Computed values

Al2 Ga2 Ge1 O8 in C2/m, +1% uniaxial strain along [010], other dimensions held
functional: r2SCAN+rVV10
directional harmonic mean hole mass ⟨1/m_h*⟩⁻¹: 2.940 m₀

Al1 B2 N3 in Imm2, +1.5% shear strain between [010] and [001]
functional: mBJ
directional harmonic mean hole mass ⟨1/m_h*⟩⁻¹: 0.803 m₀

Br1 Mg2 P1 in R3m, -3% biaxial strain in the (11-20) plane
functional: DFT-PBE
remark: doubtful
directional harmonic mean hole mass ⟨1/m_h*⟩⁻¹: 0.337 m₀

scandium lead niobium oxide (ScPb₂NbO₆) in Pmm2, +1.6% uniaxial strain along [010], other dimensions held
functional: TPSS
remark: doubtful
directional harmonic mean hole mass ⟨1/m_h*⟩⁻¹: 0.550 m₀

C5 Si3 Zr2 in P3m1
functional: DFT (r2SCAN)
directional harmonic mean hole mass ⟨1/m_h*⟩⁻¹: 0.474 m₀

Ba2ZnBiSb in Ima2, +2.4% biaxial strain in the (100) plane
functional: DFT (LDA)
directional harmonic mean hole mass ⟨1/m_h*⟩⁻¹: 0.189 m₀
energy difference ΔE with respect to the unstrained lattice: 10.72 meV per atom
average of the two in-plane principal stresses (tension taken as positive): 1.973 GPa

Hg1 Li2 Si1 Te4 in I-42m
functional: DFT-PBE
remark: doubtful
directional harmonic mean hole mass ⟨1/m_h*⟩⁻¹: 1.131 m₀

Br2 Cs3 I1 in P-6m2
functional: DFT (LDA)
directional harmonic mean hole mass ⟨1/m_h*⟩⁻¹: 1.998 m₀
Hill shear modulus: 5.01 GPa
Hill Young's modulus E_H: 13.59 GPa
elastic modulus C11: 17.66 GPa
elastic modulus C12: 14.03 GPa

C1 Na2 O3 in C2/m, +3% uniaxial strain along [001], other dimensions held
functional: mBJ
remark: doubtful
directional harmonic mean hole mass ⟨1/m_h*⟩⁻¹: 4.029 m₀

WMoS4 in P-6m2
functional: DFT-PBE
directional harmonic mean hole mass ⟨1/m_h*⟩⁻¹: 0.679 m₀

Ca2AlTaO6 in I4/m, at 16 GPa
functional: DFT (LDA)
remark: doubtful
directional harmonic mean hole mass ⟨1/m_h*⟩⁻¹: 2.086 m₀

BaO in P4/nmm, on the lattice of PbO
functional: PBEsol+D3(BJ)
remark: doubtful
directional harmonic mean hole mass ⟨1/m_h*⟩⁻¹: 1.467 m₀

Pb3 Se2 Sn1 Te2 in C2/m
functional: DFT (r2SCAN)
remark: doubtful
directional harmonic mean hole mass ⟨1/m_h*⟩⁻¹: 0.110 m₀

ScInN2 in P4/mmm
functional: LAK
remark: doubtful
directional harmonic mean hole mass ⟨1/m_h*⟩⁻¹: 0.560 m₀

S1 Se1 Zr1, 2D form
functional: DFT-PBEsol
directional harmonic mean hole mass ⟨1/m_h*⟩⁻¹: 0.190 m₀

Cd5Zn3S4Se4 in Cm
functional: DFT (r2SCAN)
directional harmonic mean hole mass ⟨1/m_h*⟩⁻¹: 0.339 m₀

Al1 C1 Na3 Se1 in Ima2, -1% biaxial strain in the (001) plane
functional: WC
directional harmonic mean hole mass ⟨1/m_h*⟩⁻¹: 1.632 m₀

Ag2 K1 P1 S4 in I-42m, at 4 GPa
functional: DFT-PBEsol
directional harmonic mean hole mass ⟨1/m_h*⟩⁻¹: 0.405 m₀

gallium aluminum sulfide (GaAlS₃) in Cm
functional: PBE+D3(BJ)
remark: doubtful
directional harmonic mean hole mass ⟨1/m_h*⟩⁻¹: 1.083 m₀

CdBe4STe4 in Imm2
functional: PBE+D3(BJ)
directional harmonic mean hole mass ⟨1/m_h*⟩⁻¹: 0.298 m₀

high quartz (SiO₂), -0.75% biaxial strain in the (10-10) plane
functional: DFT-PBE
remark: doubtful
directional harmonic mean hole mass ⟨1/m_h*⟩⁻¹: 2.813 m₀

Ge1 O12 Si4 Sn1 in C2, -1.6% biaxial strain in the (001) plane
functional: DFT-PBEsol
remark: doubtful
directional harmonic mean hole mass ⟨1/m_h*⟩⁻¹: 4.118 m₀

h-BN, -2% uniaxial strain along [11-20]
functional: DFT (r2SCAN)
remark: doubtful
directional harmonic mean hole mass ⟨1/m_h*⟩⁻¹: 0.992 m₀

scheelite-type AgTcO4 in I41/a, +2% uniaxial strain along [001]
functional: DFT-PBE
remark: doubtful
directional harmonic mean hole mass ⟨1/m_h*⟩⁻¹: 2.349 m₀

marshite (CuI)
functional: DFT (r2SCAN)
directional harmonic mean hole mass ⟨1/m_h*⟩⁻¹: 0.480 m₀
experimental value: hole mass 1.4 m_e (from emission band temperature shift, exciton-electron collision emission)

cuprite Cu₂O
functional: DFT-PBE
directional harmonic mean hole mass ⟨1/m_h*⟩⁻¹: 0.343 m₀
experimental value: hole mass 0.56 m_e

B1 Ga2 P3 in Imm2
functional: DFT-PBEsol
directional harmonic mean hole mass ⟨1/m_h*⟩⁻¹: 0.240 m₀

Ca1 H4 Mg1 O4 in C2/m
functional: LDA+U
directional harmonic mean hole mass ⟨1/m_h*⟩⁻¹: 1.206 m₀
Hill shear modulus: 34.59 GPa
Hill Young's modulus E_H: 87.07 GPa
Hill-averaged Poisson ratio: 0.259

Ca3ZnO4 in Pmm2
functional: vdW-DF-cx
remark: doubtful
directional harmonic mean hole mass ⟨1/m_h*⟩⁻¹: 1.458 m₀

sodium tantalum niobium oxide (Na₂TaNbO₆) in Amm2
functional: DFT-PBE
remark: doubtful
directional harmonic mean hole mass ⟨1/m_h*⟩⁻¹: 1.670 m₀

B4 N3 P1 in R-3m
functional: PBE+D3(BJ)
remark: doubtful
directional harmonic mean hole mass ⟨1/m_h*⟩⁻¹: 1.043 m₀

Al2 As3 In3 P2 in R3m
functional: DFT-PBE
directional harmonic mean hole mass ⟨1/m_h*⟩⁻¹: 0.102 m₀